[DFT-r2SCAN] CaAgScSe3 (P2_1/m, #11): closest Ag–Se contact distance = 2.57 Å, closest Sc–Se contact distance = 2.74 Å, closest Ca–Se contact distance = 2.99 Å
[DFT-r2SCAN] Pd13Pt3 (Amm2, #38): Pt–Pt nearest-neighbor distance = 2.75 Å, Pd–Pd nearest-neighbor distance = 2.76 Å
[DFT-r2SCAN] Ta3Zn3C (Fd-3m): closest Ta–C contact distance = 2.16 Å, Zn–Zn nearest-neighbor distance = 2.52 Å
[r²SCAN+rVV10] Mg5O(OH)8 (P-3m1, #164): closest O–H contact distance = 0.96 Å, closest Mg–O contact distance = 2.07 Å
[DFT-r2SCAN] La5Zn4Ga (P4/mmm): closest La–Zn contact distance = 3.24 Å, closest La–Ga contact distance = 3.26 Å
[r²SCAN+rVV10] BiNi2Te3 (P-3m1, #164): closest Ni–Te contact distance = 2.53 Å, closest Bi–Ni contact distance = 2.69 Å
[DFT-r2SCAN] Cr4PtGa17 (F-43m, #216): Ga–Ga nearest-neighbor distance = 2.40 Å, closest Pt–Ga contact distance = 2.44 Å, closest Cr–Ga contact distance = 2.51 Å
[DFT-r2SCAN] MgZnS2 (P-4m2, #115): closest Zn–S contact distance = 2.35 Å, closest Mg–S contact distance = 2.43 Å
[DFT-r2SCAN] CaAuGa (Imm2): closest Au–Ga contact distance = 2.62 Å, closest Ca–Au contact distance = 3.08 Å, closest Ca–Ga contact distance = 3.10 Å
[DFT-r2SCAN] YZr2Ni (P4mm, #99): closest Zr–Ni contact distance = 2.69 Å, closest Y–Ni contact distance = 3.01 Å, Zr–Zr nearest-neighbor distance = 3.12 Å
[DFT-r2SCAN] Zr3Rh2PdZnAl2 (Amm2): closest Pd–Al contact distance = 2.53 Å, closest Pd–Zn contact distance = 2.60 Å, closest Rh–Al contact distance = 2.68 Å, closest Zr–Rh contact distance = 2.76 Å
[DFT-r2SCAN] LaHfCu10 (Pmmm): Cu–Cu nearest-neighbor distance = 2.40 Å, closest Hf–Cu contact distance = 2.73 Å, closest La–Cu contact distance = 2.94 Å
[DFT-r2SCAN] TaCrCo (Imma, #74): Cr–Cr nearest-neighbor distance = 2.33 Å, closest Cr–Co contact distance = 2.42 Å, closest Ta–Co contact distance = 2.77 Å
[DFT-r2SCAN] YAgAuSi2 (I-4m2, #119): Si–Si nearest-neighbor distance = 2.28 Å, closest Ag–Si contact distance = 2.56 Å, closest Au–Si contact distance = 2.56 Å, closest Y–Si contact distance = 3.17 Å
[r²SCAN+rVV10] SbOF (Pnma): closest Sb–O contact distance = 2.00 Å, closest Sb–F contact distance = 2.27 Å
[r²SCAN+rVV10] rock-salt potassium chloride: closest K–Cl contact distance = 3.12 Å